First-principles data

Within transition-state theory on r2SCAN+rVV10 (no better than guessing on published processes), the initial uptake of tricarbonyl(cycloheptatriene)molybdenum with no inhibitor on bare Mo(110) vs. a-HfO<sub>2</sub> (6.7 OH/nm²) (precursor partial pressure 10 Pa) (remark: this method missed its lab check on sticking probabilities; first steps on ideal surfaces, not a film's selectivity; one patch of a glass that a learned potential made; this approach missed its lab check on selectivity; uptake on HfO2 may be too low; uptake on Mo(110) may be too high) is found to have a log10(R_Mo(110)/R_HfO<sub>2</sub>) for uptake at 250 °C of 11.1 and a log10(R_Mo(110)/R_HfO<sub>2</sub>) for uptake at 350 °C of 10.3.